CoSnNb2O8 (cobalt tin niobium oxide) (space group C2/m) by r²SCAN+U -> magnetization M 0.0 μ_B/atom
Sr5Ta4O15 (strontium tantalum oxide) (space group P-3m1) by DFT-HSE06 -> magnetization M 0.0 μ_B/atom
BaSn2Sb2 (barium tin antimonide) (space group R-3m) by r²SCAN+rVV10 -> magnetization M 0.0 μ_B/atom
Ca3Al2Cr3O12 (calcium aluminum chromium oxide) (space group Ia-3d) by r²SCAN+U (remark: the magnetic order is undecided) -> magnetization M 0.3 μ_B/atom
LiMo3N4 (lithium molybdenum nitride) (space group Pc) by DFT-r2SCAN -> magnetization M 0.0 μ_B/atom
ScPtZn (space group Cmcm) by DFT-r2SCAN -> magnetization M 0.0 μ_B/atom
Cd3Ga2Si2As2P2S4 (space group P2) by DFT-r2SCAN -> magnetization M 0.0 μ_B/atom
Ti4V4Fe15Si9 (space group F-43m) by DFT-r2SCAN -> magnetization M 0.0 μ_B/atom
CdV2O4 (cadmium vanadium oxide) (space group I41/a) by r²SCAN+U -> magnetization M 0.0 μ_B/atom
AuInS2 (gold indium sulfide) (space group I-42d) by r²SCAN+rVV10 -> magnetization M 0.0 μ_B/atom
ZrPo2Te3 (space group Cmcm) by optB88-vdW -> magnetization M 0.0 μ_B/atom
K-Ag compound K3Ag (space group C2/m) by DFT-r2SCAN -> magnetization M 0.0 μ_B/atom
TiMnFeSi (space group F-43m) by DFT-r2SCAN -> magnetization M 0.2 μ_B/atom
Mo2NH (space group I41/amd) by DFT-r2SCAN -> magnetization M 0.0 μ_B/atom
NaNi4O5 (sodium nickel oxide) (space group C2/m) by DFT-r2SCAN -> magnetization M 0.0 μ_B/atom
NaY2RuIrH12 (space group R3m) by DFT-r2SCAN -> magnetization M 0.0 μ_B/atom
AgZn2AlSe4 (space group P-42m) by DFT-r2SCAN -> magnetization M 0.0 μ_B/atom
TiGe2N4 (space group R-3m) by HSE06+D3 -> magnetization M 0.0 μ_B/atom
Na3Al3W2O12 (sodium aluminum tungsten oxide) (space group Ia-3d) by DFT-r2SCAN -> magnetization M 0.0 μ_B/atom
rock-salt NbC by DFT-r2SCAN -> magnetization M 0.0 μ_B/atom
Tl2Ti2O7 (space group Fd-3m) by DFT-r2SCAN -> magnetization M 0.0 μ_B/atom
Sr3AuSi3 (strontium gold silicide) (space group C2/m) by revTPSS -> magnetization M 0.0 μ_B/atom
kagome-staircase Ni3V2O8 by r²SCAN+U (remark: the magnetic order is undecided) -> magnetization M 0.2 μ_B/atom
BeCP2 (space group I-42d) by DFT-r2SCAN -> magnetization M 0.0 μ_B/atom
NiPdO2 (nickel palladium oxide) (space group Pmna) by r²SCAN+U -> magnetization M 0.0 μ_B/atom
CsGaSnTe4 (cesium gallium tin telluride) (space group P4/nbm) by r²SCAN+rVV10 -> magnetization M 0.0 μ_B/atom
Hf2Zr2Os2PdPtSb4 (space group Pmm2) by DFT-r2SCAN -> magnetization M 0.0 μ_B/atom
Mg2SeS (space group Pna21) by DFT-r2SCAN -> magnetization M 0.0 μ_B/atom
In8Sn2O15 (indium tin oxide) (space group C2/c) by DFT-r2SCAN -> magnetization M 0.0 μ_B/atom
LaSmTa2O8 (lanthanum samarium tantalum oxide) (space group P2) by DFT-r2SCAN (remark: 4f moments left out) -> magnetization M 0.0 μ_B/atom
CsLa2Ag3Te5 (cesium lanthanum silver telluride) (space group Cmcm) by r²SCAN+rVV10 -> magnetization M 0.0 μ_B/atom
Li5Ag4GeSb2 (space group P3m1) by DFT-r2SCAN -> magnetization M 0.0 μ_B/atom